Computed values

| formula | space group | case | method | mean density of states in a window of roughly ±0.2 eV centred on EF [states/eV per atom] |
|---|---|---|---|---|
| CNb4P3 | Pmmm | external pressure of 20 GPa | PW91 | 0.513 |